Calculated properties

outward diffusion of H at the Rh(110) surface, 1.6 H atoms/nm², from its most stable site 2.15 to 4.3 Å deep to that up to 2.15 Å deep, no tunneling by RPBE + harmonic transition-state theory on rescaled rev-vdW-DF2 geometries and vibrations => rate constant at 200 °C expressed as log₁₀(k/s⁻¹) 8.4, rate constant at 300 °C expressed as log₁₀(k/s⁻¹) 9.1, rate constant at 400 °C expressed as log₁₀(k/s⁻¹) 9.7
gas-phase reaction BH2F → BF + H2 by transition-state theory on ωB97M-V//PBE0-D3(BJ) with Lindemann falloff (remark: this method missed its lab check on main-group rates) => log10 of the rate coefficient in s⁻¹ at 300 °C with N2 as bath gas at 100 Pa -24.9
O diffusion toward the bulk at the Pd(111) surface, 1.7 O atoms/nm², from its most stable site on the surface to that up to 2.15 Å deep by BEEF-vdW + harmonic transition-state theory on rescaled rev-vdW-DF2 geometries and vibrations => rate constant at 200 °C expressed as log₁₀(k/s⁻¹) -8.0, rate constant at 300 °C expressed as log₁₀(k/s⁻¹) -4.3, rate constant at 400 °C expressed as log₁₀(k/s⁻¹) -1.7
compacted SiO2 glass, reaction Si-O + H2O → Si-OH + H-O of one molecule with one Si-O bond, at one 1.62 Å bond picked for a low transition state, with the attacked Si bonded to 4 O, and the leaving O to 2 Si at an angle of 138° to the bond by transition-state theory on r²SCAN+rVV10 (remark: not checked against measurements; the glass is a bond-switching model; may be several orders of magnitude too high; no tunnelling or back reaction) => base-10 logarithm of the unimolecular rate constant in s⁻¹ for reaction of the pre-reactive complex at 25 °C 2.1, base-10 logarithm of the per-bond reaction rate in s⁻¹ under equilibrium with the gas phase (p = 1 bar, T = 25 °C) 0.5
outward diffusion of O at the Si-terminated MnP-type RhSi(011) surface, axes b < a < c, 1.3 O atoms/nm², from its most stable site up to 2.15 Å deep to that on the surface by BEEF-vdW + harmonic transition-state theory on rescaled rev-vdW-DF2 geometries and vibrations (remark: not checked against measurements) => rate constant at 200 °C expressed as log₁₀(k/s⁻¹) 5.0, rate constant at 300 °C expressed as log₁₀(k/s⁻¹) 6.4, rate constant at 400 °C expressed as log₁₀(k/s⁻¹) 7.4
gas-phase reaction BHCl2 → BCl + HCl by transition-state theory on ωB97M(2)//PBE0-D3(BJ) with Lindemann falloff (remark: the same calculation in ωB97M-V missed its lab check on main-group rates) => log10 of the rate coefficient in s⁻¹ at 300 °C with N2 as bath gas at 100 Pa -21.5
migration of the F atom from a deeper site toward the Si-terminated (110) surface of Mo3Si, 1.5 F atoms/nm², from its most stable site up to 2.15 Å deep to that on the surface by BEEF-vdW + harmonic transition-state theory on rescaled rev-vdW-DF2 geometries and vibrations (remark: not checked against measurements; the saddle leads to a state with a displaced host atom) => rate constant at 200 °C expressed as log₁₀(k/s⁻¹) 12.2, rate constant at 300 °C expressed as log₁₀(k/s⁻¹) 12.3, rate constant at 400 °C expressed as log₁₀(k/s⁻¹) 12.5
C diffusion toward the bulk at the Ir(100) surface, 1.7 C atoms/nm², from its most stable site up to 2.15 Å deep to that 2.15 to 4.3 Å deep by RPBE + harmonic transition-state theory on rescaled rev-vdW-DF2 geometries and vibrations (remark: the real surface reconstructs, unlike this one) => rate constant at 200 °C expressed as log₁₀(k/s⁻¹) -5.8, rate constant at 300 °C expressed as log₁₀(k/s⁻¹) -2.5, rate constant at 400 °C expressed as log₁₀(k/s⁻¹) -0.3